DFT results

Task: estimate the r2SCAN+rVV10 shifted to the HSE06 gap result for C₁₃H₁₄N₄O₄ (P1̄).
Answer: refractive index n (λ → ∞) 1.78, optical permittivity ε_opt 3.16, real part of the complex refractive index at 589 nm 1.83, birefringence in the long-wavelength limit 0.411, 589 nm birefringence 0.464 and direct absorption onset at α = 1 μm⁻¹ 3.02 eV

Q: What does r2SCAN+rVV10 shifted to the HSE06 gap give for C₈H₅CuN₇O₂ (P1̄)?
A: The refractive index n (λ → ∞) is 1.79, the optical permittivity ε_opt is 3.20, the real part of the complex refractive index at 589 nm is 1.83, the birefringence in the long-wavelength limit is 0.338, the 589 nm birefringence is 0.366 and the Abbe value is 26.

Q: What does r2SCAN+U shifted to the HSE06 gap give for F12 K4 Mg3 V1 (Im3̄m)?
A: The refractive index n (λ → ∞) is 1.44, the optical permittivity ε_opt is 2.07, the real part of the complex refractive index at 589 nm is 1.45, the Abbe value is 110, the direct absorption onset at α = 1 μm⁻¹ is 7.41 eV and the calculated offset of the absorption onset above the band gap is 3.25 eV.

Q: What does r2SCAN shifted to the HSE06 gap give for Be4TeO7 (F-43m)?
A: The refractive index n (λ → ∞) is 1.74, the optical permittivity ε_opt is 3.02, the real part of the complex refractive index at 589 nm is 1.76, the Abbe value is 55, the direct absorption onset at α = 1 μm⁻¹ is 4.55 eV and the calculated offset of the absorption onset above the band gap is 1.02 eV.

Q: What does r2SCAN shifted to the HSE06 gap give for Cr5 In1 S8 (P1)?
A: The refractive index n (λ → ∞) is 3.23, the optical permittivity ε_opt is 10.4, the real part of the complex refractive index at 589 nm is 4.09, the birefringence in the long-wavelength limit is 0.250, the 589 nm birefringence is 0.246 and the direct absorption onset at α = 1 μm⁻¹ is 1.78 eV.

Q: What does r2SCAN shifted to the HSE06 gap give for K2LiBP2O8 (P21/c)?
A: The refractive index n (λ → ∞) is 1.54, the optical permittivity ε_opt is 2.38, the real part of the complex refractive index at 589 nm is 1.55, the birefringence in the long-wavelength limit is 0.006, the 589 nm birefringence is 0.006 and the Abbe value is 89.

Task: estimate the r2SCAN+rVV10 shifted to the HSE06 gap result for C4N4S3 (Pbcn).
Answer: refractive index n (λ → ∞) 2.16, optical permittivity ε_opt 4.66, real part of the complex refractive index at 589 nm 2.31, birefringence in the long-wavelength limit 0.670, 589 nm birefringence 0.793 and Abbe value 9.1

Q: What does r2SCAN+rVV10 shifted to the HSE06 gap give for Ba5 Hf4 S13 (I4/mmm)?
A: The refractive index n (λ → ∞) is 2.64, the optical permittivity ε_opt is 6.98, the real part of the complex refractive index at 589 nm is 3.03, the birefringence in the long-wavelength limit is 0.011, the 589 nm birefringence is 0.028 and the direct absorption onset at α = 1 μm⁻¹ is 2.02 eV.

Task: estimate the r2SCAN shifted to the HSE06 gap + SOC result for K3 Po3 Se1 Ta1 (R3m).
Answer: refractive index n (λ → ∞) 2.51, optical permittivity ε_opt 6.30, real part of the complex refractive index at 589 nm 2.74, birefringence in the long-wavelength limit 0.220, 589 nm birefringence 0.120 and direct absorption onset at α = 1 μm⁻¹ 1.26 eV

Q: What does r2SCAN+U+rVV10 shifted to the HSE06 gap give for Na2MnBr2Cl2 (Cmmm)?
A: The refractive index n (λ → ∞) is 1.73, the optical permittivity ε_opt is 2.99, the real part of the complex refractive index at 589 nm is 1.76, the birefringence in the long-wavelength limit is 0.028, the 589 nm birefringence is 0.033 and the Abbe value is 37.

Task: estimate the r2SCAN+rVV10 shifted to the HSE06 gap result for Cl3 Cs1 Na2 (Immm).
Answer: refractive index n (λ → ∞) 1.58, optical permittivity ε_opt 2.49, real part of the complex refractive index at 589 nm 1.59, birefringence in the long-wavelength limit 0.005, 589 nm birefringence 0.005 and Abbe value 49

Q: What does r2SCAN shifted to the HSE06 gap give for LiAcMgSe3 (P21/m)?
A: The refractive index n (λ → ∞) is 2.43, the optical permittivity ε_opt is 5.91, the real part of the complex refractive index at 589 nm is 2.58, the birefringence in the long-wavelength limit is 0.078, the 589 nm birefringence is 0.086 and the direct absorption onset at α = 1 μm⁻¹ is 3.05 eV.

Q: What does r2SCAN+rVV10 shifted to the HSE06 gap give for C₁₂H₁₈F₄O₆ (P2₁2₁2)?
A: The refractive index n (λ → ∞) is 1.52, the optical permittivity ε_opt is 2.31, the real part of the complex refractive index at 589 nm is 1.53, the birefringence in the long-wavelength limit is 0.020, the 589 nm birefringence is 0.021 and the Abbe value is 74.

Q: What does r2SCAN+rVV10 shifted to the HSE06 gap give for As4 Si2 Sr3 (C2/c)?
A: The refractive index n (λ → ∞) is 2.93, the optical permittivity ε_opt is 8.59, the real part of the complex refractive index at 589 nm is 3.60, the birefringence in the long-wavelength limit is 0.227, the 589 nm birefringence is 0.383 and the direct absorption onset at α = 1 μm⁻¹ is 1.89 eV.

Task: estimate the r2SCAN shifted to the HSE06 gap + SOC result for Ca1 I1 Te1 Tl1 (R3m).
Answer: refractive index n (λ → ∞) 2.48, optical permittivity ε_opt 6.16, real part of the complex refractive index at 589 nm 2.74, birefringence in the long-wavelength limit 0.045, 589 nm birefringence 0.039 and direct absorption onset at α = 1 μm⁻¹ 2.80 eV

Q: What does r2SCAN+rVV10 shifted to the HSE06 gap give for At6 Cs2 Li1 Y1 (Fm3̄m)?
A: The refractive index n (λ → ∞) is 2.08, the optical permittivity ε_opt is 4.31, the real part of the complex refractive index at 589 nm is 2.18, the Abbe value is 14, the direct absorption onset at α = 1 μm⁻¹ is 3.65 eV and the calculated offset of the absorption onset above the band gap is 0.15 eV.